Within BLYP, the (110) surface plane of LaHS2 (P21/m, #11) (slab thickness = 10.1 Å) is found to have a VBM depth below vacuum of 4.01 eV. Within HSE06, the (001) surface plane of Cs2PdH2 (Pnnm, #58) (slab thickness = 10.8 Å) is found to have a VBM depth below vacuum of 3.20 eV. Within PBEsol, the (100) surface plane of Mg3ZnO4 (Imm2, #44) (slab thickness = 3.5 Å) is found to have a VBM depth below vacuum of 5.22 eV. The (11-20) surface of YH2Cl (P6/mmm) (15.2 Å film) was studied in LDA, where its VBM depth below vacuum equals 4.68 eV. Within HSEsol, the (010) surface plane of MgGa2GeO6 (C2/c, #15) (slab thickness = 10.4 Å) is found to have a VBM depth below vacuum of 8.72 eV. The (11-20) surface plane of MgPbSe2 (R3m, #160) (slab thickness = 12.0 Å) was studied in PBEsol, where its VBM depth below vacuum equals 4.74 eV. Within PBEsol, the (001) surface plane of Sr2CdO3 (Immm, #71) (slab thickness = 10.4 Å) is found to have a VBM depth below vacuum of 2.82 eV. Within PBEsol, the (11-20) surface plane of Ga2NAs (R3m, #160) (slab thickness = 7.2 Å) is found to have a VBM depth below vacuum of 4.92 eV.